Computed values

Calculations on an isolated pair of neutral K and I atoms (lowest electronic state found, classical scattering by the repulsive part of the potential, by centre-of-mass energy) with scalar-relativistic Hartree-Fock (remark: not checked against measurements) yield a transport cross-section σtr at E = 100 eV of 5.26 Å², a transport cross-section σtr at E = 300 eV of 3.02 Å², a transport cross-section σtr at E = 1000 eV of 1.47 Å² and a transport cross-section σtr at E = 3000 eV of 0.715 Å².
With scalar-relativistic r2SCAN, we obtain for an isolated pair of neutral V and Nb atoms (lowest electronic state found, classical scattering by the repulsive part of the potential, by centre-of-mass energy) (remark: not checked against measurements) a transport cross-section σtr at E = 100 eV of 3.58 Å², a transport cross-section σtr at E = 300 eV of 2.35 Å², a transport cross-section σtr at E = 1000 eV of 1.33 Å² and a transport cross-section σtr at E = 3000 eV of 0.670 Å².
Calculations on an isolated pair of neutral In and Lu atoms (lowest electronic state found, classical scattering by the repulsive part of the potential, by centre-of-mass energy) with scalar-relativistic r2SCAN (remark: not checked against measurements) yield a transport cross-section σtr at E = 100 eV of 5.40 Å², a transport cross-section σtr at E = 300 eV of 3.43 Å², a transport cross-section σtr at E = 1000 eV of 1.98 Å² and a transport cross-section σtr at E = 3000 eV of 1.12 Å².
With scalar-relativistic LDA, we obtain for an isolated pair of neutral B and Tl atoms (lowest electronic state found, classical scattering by the repulsive part of the potential, by centre-of-mass energy) (remark: not checked against measurements) a transport cross-section σtr at E = 100 eV of 2.78 Å², a transport cross-section σtr at E = 300 eV of 1.62 Å², a transport cross-section σtr at E = 1000 eV of 0.784 Å² and a transport cross-section σtr at E = 3000 eV of 0.354 Å².
Calculations on a two-atom system of uncharged Li and Te in free space (collision treated classically, repulsive wall only, lowest state found, as a function of relative translational energy) with scalar-relativistic CCSD(T) (remark: not checked against measurements) yield a transport cross-section σtr at E = 100 eV of 2.27 Å², a transport cross-section σtr at E = 300 eV of 1.20 Å², a transport cross-section σtr at E = 1000 eV of 0.502 Å² and a transport cross-section σtr at E = 3000 eV of 0.200 Å².
With scalar-relativistic r2SCAN, we obtain for a two-atom system of uncharged F and Ni in free space (collision treated classically, repulsive wall only, lowest state found, as a function of relative translational energy) (remark: not checked against measurements) a transport cross-section σtr at E = 100 eV of 2.24 Å², a transport cross-section σtr at E = 300 eV of 1.29 Å², a transport cross-section σtr at E = 1000 eV of 0.632 Å² and a transport cross-section σtr at E = 3000 eV of 0.290 Å².
Calculations on an isolated pair of neutral Mn and Os atoms (lowest electronic state found, classical scattering by the repulsive part of the potential, by centre-of-mass energy) with scalar-relativistic LDA (remark: not checked against measurements) yield a transport cross-section σtr at E = 100 eV of 3.86 Å², a transport cross-section σtr at E = 300 eV of 2.61 Å², a transport cross-section σtr at E = 1000 eV of 1.54 Å² and a transport cross-section σtr at E = 3000 eV of 0.855 Å².
With scalar-relativistic Hartree-Fock, we obtain for a two-atom system of uncharged Ne and Hg in free space (collision treated classically, repulsive wall only, lowest state found, as a function of relative translational energy) (remark: not checked against measurements) a transport cross-section σtr at E = 100 eV of 3.73 Å², a transport cross-section σtr at E = 300 eV of 2.21 Å², a transport cross-section σtr at E = 1000 eV of 1.13 Å² and a transport cross-section σtr at E = 3000 eV of 0.558 Å².
Calculations on a two-atom system of uncharged Mn and Ru in free space (collision treated classically, repulsive wall only, lowest state found, as a function of relative translational energy) with scalar-relativistic MP2 (remark: not checked against measurements; less sure, as one determinant describes the pair poorly; far from CCSD(T), as second order isn't enough) yield a transport cross-section σtr at E = 100 eV of 3.54 Å², a transport cross-section σtr at E = 300 eV of 2.35 Å², a transport cross-section σtr at E = 1000 eV of 1.36 Å² and a transport cross-section σtr at E = 3000 eV of 0.720 Å².
Calculations on a two-atom system of uncharged Ni and Zn in free space (collision treated classically, repulsive wall only, lowest state found, as a function of relative translational energy) with scalar-relativistic ωB97M-V (remark: not checked against measurements) yield a transport cross-section σtr at E = 100 eV of 3.51 Å², a transport cross-section σtr at E = 300 eV of 2.19 Å², a transport cross-section σtr at E = 1000 eV of 1.15 Å² and a transport cross-section σtr at E = 3000 eV of 0.590 Å².
Calculations on a two-atom system of uncharged Be and Sc in free space (collision treated classically, repulsive wall only, lowest state found, as a function of relative translational energy) with scalar-relativistic PBE0 (remark: not checked against measurements) yield a transport cross-section σtr at E = 100 eV of 1.85 Å², a transport cross-section σtr at E = 300 eV of 0.914 Å², a transport cross-section σtr at E = 1000 eV of 0.357 Å² and a transport cross-section σtr at E = 3000 eV of 0.131 Å².
With scalar-relativistic MP2, we obtain for an isolated pair of neutral Mn and Kr atoms (lowest electronic state found, classical scattering by the repulsive part of the potential, by centre-of-mass energy) (remark: not checked against measurements; less sure, as one determinant describes the pair poorly) a transport cross-section σtr at E = 100 eV of 3.93 Å², a transport cross-section σtr at E = 300 eV of 2.41 Å², a transport cross-section σtr at E = 1000 eV of 1.28 Å² and a transport cross-section σtr at E = 3000 eV of 0.638 Å².
Calculations on a two-atom system of uncharged F and Lu in free space (collision treated classically, repulsive wall only, lowest state found, as a function of relative translational energy) with scalar-relativistic ωB97M-V (remark: not checked against measurements) yield a transport cross-section σtr at E = 100 eV of 2.88 Å², a transport cross-section σtr at E = 300 eV of 1.78 Å², a transport cross-section σtr at E = 1000 eV of 0.950 Å² and a transport cross-section σtr at E = 3000 eV of 0.468 Å².
Calculations on an isolated pair of neutral S and Br atoms (lowest electronic state found, classical scattering by the repulsive part of the potential, by centre-of-mass energy) with scalar-relativistic ωB97M-V (remark: not checked against measurements) yield a transport cross-section σtr at E = 100 eV of 3.82 Å², a transport cross-section σtr at E = 300 eV of 2.23 Å², a transport cross-section σtr at E = 1000 eV of 1.08 Å² and a transport cross-section σtr at E = 3000 eV of 0.512 Å².
With scalar-relativistic PBE0, we obtain for a two-atom system of uncharged Cd and Os in free space (collision treated classically, repulsive wall only, lowest state found, as a function of relative translational energy) (remark: not checked against measurements) a transport cross-section σtr at E = 100 eV of 5.44 Å², a transport cross-section σtr at E = 300 eV of 3.52 Å², a transport cross-section σtr at E = 1000 eV of 2.05 Å² and a transport cross-section σtr at E = 3000 eV of 1.17 Å².
Calculations on a two-atom system of uncharged Te and Ba in free space (collision treated classically, repulsive wall only, lowest state found, as a function of relative translational energy) with scalar-relativistic CCSD(T) (remark: not checked against measurements) yield a transport cross-section σtr at E = 100 eV of 6.60 Å² and a transport cross-section σtr at E = 300 eV of 4.03 Å².